Calculated properties

Compound  System  Functional  Remark  CBM weight on Ga [%]  Conduction band edge spin splitting (minority minus majority) [eV]
Ga-substituted 3C-SiC (F-43m, 0.926% of the C sublattice, dopant concentration 4.5×10²⁰ cm⁻³)  periodic charge-neutral doping, pristine r2SCAN lattice constants, SOC not included  TASK on r²SCAN geometries  not checked against measurements  1.1  0.006